DFT results

Calculations on the 99Ru nuclear gamma resonance (NGR) spectrum of Dy2Ru3Ge5 (Ibam) with r²SCAN yield a site-averaged isomer shift δIS (rel. to Ru metal) of -0.44 mm/s.